{"compound": "bare monoclinic HfO2(001)", "system": "O atom (in ClMoO2; bonded to Mo, and to Hf of the surface) of reacted MoO2Cl2 (split into ClMoO2 (on Hf and O) and Cl (on Hf)), coverage 0.95 per nm²", "method": "HSE06 ΔSCF on r2SCAN+rVV10 geometries", "remark": "its lab check passed, but had no case like this; the surface is metastable, as it has a lower form; other products may be lower", "oxygen 1s ionisation energy referred to the adsorbate-free surface's vacuum level after calibration against a single measured line [eV]": 536.28, "XPS chemical shift of O 1s from the substrate component [eV]": 0.23}
{"compound": "SiO₂(101) (α-cristobalite, single SiOH: 4.9 nm⁻²)", "system": "O atom (bonded to C and Al; accepting an H bond from O; one of 2 alike) of intact adsorbed Al(OiPr)3, adsorbate coverage of 0.61 per nm²", "method": "PBEsol ΔSCF on r2SCAN+rVV10 geometries", "remark": "its lab check passed, but had no case like this", "oxygen 1s ionisation energy referred to the adsorbate-free surface's vacuum level after calibration against a single measured line [eV]": 536.64, "XPS chemical shift of O 1s from the substrate component [eV]": -1.31}
{"compound": "bare Cu(111)", "system": "O atom (in O2S; bonded to S, and to Cu of the surface; one of 2 alike) of reacted SO2Cl2 (split into O2S (on Cu) and 2 × Cl (on Cu)), coverage 1.14 per nm²", "method": "r2SCAN ΔSCF on r2SCAN+rVV10 geometries", "remark": "its lab check passed, but had no case like this; other products may be lower", "O 1s core-level binding energy relative to E_F (calibrated against one experimental peak) [eV]": 530.73}
{"compound": "bare MgO(100)", "system": "O atom (in C5H7O2; bonded to C, and to Mg of the surface; accepting an H bond from O; one of 2 alike) of reacted acetylacetone (enol) (split into C5H7O2 (on Mg) and H (on O)), coverage 0.71 per nm²", "method": "HSE06 ΔSCF on r2SCAN+rVV10 geometries", "remark": "other products may be lower", "oxygen 1s ionisation energy referred to the adsorbate-free surface's vacuum level after calibration against a single measured line [eV]": 535.35, "XPS chemical shift of O 1s from the substrate component [eV]": 1.66}
{"compound": "gaseous diethyl ether (Et2O)", "system": "O atom (bonded to 2 C), isolated gas-phase molecule", "method": "HSE06 ΔSCF on r2SCAN+rVV10 geometries", "E_B(O 1s) (E_vac = 0, calibrated to one experimental line) [eV]": 538.06, "ΔE_B(O 1s) relative to O bound to 2 H in H₂O(g) [eV]": -1.84}
{"compound": "clean (111) surface of iridium", "system": "O atom (bonded to Ru) of intact adsorbed RuO4, adsorbate coverage of 0.98 per nm²", "method": "PBEsol ΔSCF on r2SCAN+rVV10 geometries", "remark": "its lab check passed, but had no case like this; at best metastable, as a reacted form is lower", "O 1s core-level binding energy relative to E_F (calibrated against one experimental peak) [eV]": 529.37}
{"compound": "W(110)/a-HfO₂/W(110)", "system": "O atom (bonded to 2 Hf at 1.88 to 2.03 Å with an angle of 114°; 3.6 Å into the amorphous HfO2 from the electrode's outer plane) in a stack", "method": "LAK ΔSCF on r2SCAN geometries", "remark": "atoms' shifts narrowly missed their lab check; one small model of the interface; the stack has a lower, rebuilt form; the oxide's binding energies are probably too high", "O 1s core-level binding energy referenced to E_F and calibrated against one experimental peak [eV]": 530.50}
{"compound": "clean Si(100)-p(2×2) with buckled dimers", "system": "O atom (in C4H10AlO; bonded to C and Al, and to Si of the surface) of reacted AlMe2(OiPr) (split into C4H10AlO (on Si) and CH3 (on Si)), adsorbate coverage of 0.85 per nm²", "method": "HSE06 ΔSCF on r2SCAN+rVV10 geometries", "remark": "its lab check passed, but had no case like this; other products may be lower", "oxygen 1s ionisation energy referred to the adsorbate-free surface's vacuum level after calibration against a single measured line [eV]": 538.14}
{"compound": "amorphous Al₂O₃ surface with F at an areal density of 7.2 atoms/nm²", "system": "O atom (bonded to O and Al of the surface) of adsorbed atomic O, adsorbate coverage of 0.90 per nm²", "method": "r2SCAN ΔSCF on r2SCAN+rVV10 geometries", "remark": "its lab check passed, but had no case like this; one small patch, and a learned potential made the glass; the surface is metastable, as it has a lower form; a bond of the surface opens; less sure, as electrons probably drifted into a level that the hole pulls down", "oxygen 1s ionisation energy referred to the adsorbate-free surface's vacuum level after calibration against a single measured line [eV]": 538.75, "XPS chemical shift of O 1s from the substrate component [eV]": 1.03, "ΔBE_final(O 1s) vs. substrate peak [eV]": 0.24}
{"compound": "InGaZnO₄ (amorphous, bare surface)", "system": "surface O atom (bonded to Ga, Zn and In, and to Sn of the adsorbate; 1.7 Å below the adsorbate-free surface's top heavy atom) beside intact adsorbed Sn(NMe2)4, adsorbate coverage of 0.86 per nm²", "method": "r2SCAN ΔSCF on r2SCAN+rVV10 geometries", "remark": "its lab check passed, but had no case like this; one small patch, and a learned potential made the glass", "oxygen 1s ionisation energy referred to the adsorbate-free surface's vacuum level after calibration against a single measured line [eV]": 536.10, "XPS chemical shift of O 1s from the substrate component [eV]": 0.06, "O 1s core-level shift excluding final-state screening, relative to the same line of the substrate [eV]": 0.30, "ΔBE_final(O 1s) vs. substrate peak [eV]": -0.24}
{"compound": "AlN(0001) with three OH and one H₂O per four outermost Al atoms, one on each", "system": "surface O atom (bonded to 2 H and Al; donating an H bond to Cl, donating an H bond to O; level with the adsorbate-free surface's top heavy atom) beside intact adsorbed HfCl4, adsorbate coverage of 1.00 per nm²", "method": "HSE06 ΔSCF on r2SCAN+rVV10 geometries", "remark": "its lab check passed, but had no case like this; the slab has an unscreened polarization field; the surface is metastable, as it has a lower form; the slab's own field lowers the top's lines by roughly 0.55 eV against the substrate's; at best metastable, as a reacted form is lower; a bond of the surface opens", "oxygen 1s ionisation energy referred to the adsorbate-free surface's vacuum level after calibration against a single measured line [eV]": 537.74}
{"compound": "monoclinic HfO2(010) between TiN(001) electrodes with 3.7 more O per nm²", "system": "O atom (bonded to 3 Hf at 2.07 to 2.27 Å; 2.3 Å from the defect's centre; 4.7 Å into the monoclinic HfO2(010) from the electrode's outer plane) at an O vacancy (4.3 Å into the monoclinic HfO2(010) from the electrode's outer plane) in a stack", "method": "r2SCAN ΔSCF", "remark": "atoms' shifts narrowly missed their lab check; one small model of the interface; includes a wider rearrangement of the stack; the oxide's binding energies are probably too high", "O 1s core-level binding energy referenced to E_F and calibrated against one experimental peak [eV]": 530.91}
{"compound": "amorphous HfO2 and amorphous SiO2 between TiN(001) electrodes with 1.7 more O per nm²", "system": "O atom (bonded to 1 Al at 1.89 Å, 2 Hf at 2.07 to 2.16 Å and 1 Ti at 2.22 Å; bonded to the added Al; 2.1 Å into the amorphous HfO2 from the electrode's outer plane) at Al on N's site (2.3 Å into the amorphous HfO2 from the electrode's outer plane) in a stack", "method": "LAK ΔSCF on r2SCAN geometries", "remark": "atoms' shifts narrowly missed their lab check; one small model of the interface; includes a wider rearrangement of the stack; atoms move off their sites; the oxide's binding energies are probably too high", "O 1s core-level binding energy referenced to E_F and calibrated against one experimental peak [eV]": 531.90}
{"compound": "amorphous Si3N4 with 4.3 NH2 and 4.3 NH per nm²", "system": "O atom (in O2; bonded to O, and to Si of the surface) of reacted O2 (split into O (on N) and O (on Si)), coverage 0.86 per nm²", "method": "PBEsol ΔSCF on r2SCAN+rVV10 geometries", "remark": "its lab check passed, but had no case like this; one small patch, and a learned potential made the glass; the surface is metastable, as it has a lower form; other products may be lower; less sure, as electrons probably drifted into a level that the hole pulls down", "oxygen 1s ionisation energy referred to the adsorbate-free surface's vacuum level after calibration against a single measured line [eV]": 534.53}
{"compound": "gaseous pivalic acid (tBuCOOH)", "system": "O atom (bonded to C), isolated molecule", "method": "r2SCAN ΔSCF on r2SCAN+rVV10 geometries", "E_B(O 1s) (E_vac = 0, calibrated to one experimental line) [eV]": 537.84, "ΔE_B(O 1s) relative to O bound to 2 H in H₂O(g) [eV]": -2.06, "initial-state contribution to the O 1s core-level shift relative to O bonded to 2 H in gas-phase H₂O [eV]": -0.38, "O 1s final-state shift (screening part only) vs. O bonded to 2 H in H₂O(g) [eV]": -1.68}
{"compound": "bare TiN(100)", "system": "O atom (bonded to H and C, and to Ti of the surface; donating an H bond to O) of intact adsorbed hexafluoroacetylacetone (enol), coverage 0.86 per nm²", "method": "r2SCAN ΔSCF on r2SCAN+rVV10 geometries", "remark": "its lab check passed, but had no case like this; at best metastable, as a reacted form is lower", "O 1s core-level binding energy relative to E_F (calibrated against one experimental peak) [eV]": 533.49}
{"compound": "amorphous SiO2 between Ru(0001) electrodes with 1.1 more O per nm²", "system": "mean line of the regular O atoms 3 to 5.5 Å from the metal in the amorphous SiO2 in a stack", "method": "LAK ΔSCF on r2SCAN geometries", "remark": "one small model of the interface; the oxide's binding energies are probably too high", "O 1s core-level binding energy referenced to E_F and calibrated against one experimental peak [eV]": 532.36}
{"compound": "bare InP (110) substrate", "system": "O atom (bonded to H and C; donating an H bond to O) of intact adsorbed acetylacetone (enol), adsorbate coverage of 0.68 per nm²", "method": "HSE06 ΔSCF on r2SCAN+rVV10 geometries", "remark": "its lab check passed, but had no case like this; less sure, as electrons probably drifted into a level that the hole pulls down", "oxygen 1s ionisation energy referred to the adsorbate-free surface's vacuum level after calibration against a single measured line [eV]": 538.53}
{"compound": "Ru(0001) slab with H adatoms in threefold fcc sites at full monolayer coverage", "system": "O atom (bonded to O, and to 2 Ru of the surface) of intact adsorbed O2, adsorbate coverage of 0.99 per nm²", "method": "RPBE ΔSCF on r2SCAN+rVV10 geometries", "remark": "at best metastable, as a reacted form is lower; a bond of the surface opens", "O 1s core-level binding energy relative to E_F (calibrated against one experimental peak) [eV]": 531.40}
{"compound": "bare Rh(111)", "system": "O atom (bonded to H and C, and to Rh of the surface) of intact adsorbed EtOH, coverage 1.01 per nm²", "method": "PBEsol ΔSCF on r2SCAN+rVV10 geometries", "O 1s core-level binding energy relative to E_F (calibrated against one experimental peak) [eV]": 532.69}
{"compound": "a-ZrO₂ between two TiN(001) contacts (5.2 extra O/nm²)", "system": "mean line of the regular O atoms 3 to 5.5 Å from the metal in the amorphous ZrO2 in a stack", "method": "LAK ΔSCF on r2SCAN geometries", "remark": "one small model of the interface; the oxide's binding energies are probably too high", "O 1s core-level binding energy referenced to E_F and calibrated against one experimental peak [eV]": 529.97}
{"compound": "clean β-Ga₂O₃(010) surface", "system": "surface O atom (bonded to 2 Ga, and to Si of the adsorbate; 0.2 Å above the adsorbate-free surface's top heavy atom) beside the adsorbed product of the step SiMe3(NMe2) → SiMe3* + NMe2*, adsorbate coverage of 0.73 per nm²", "method": "r2SCAN ΔSCF on r2SCAN+rVV10 geometries", "remark": "its lab check passed, but had no case like this; the surface is metastable, as it has a lower form; the product may have lower forms", "oxygen 1s ionisation energy referred to the adsorbate-free surface's vacuum level after calibration against a single measured line [eV]": 537.40, "XPS chemical shift of O 1s from the substrate component [eV]": 1.06, "O 1s core-level shift excluding final-state screening, relative to the same line of the substrate [eV]": 0.92, "ΔBE_final(O 1s) vs. substrate peak [eV]": 0.14}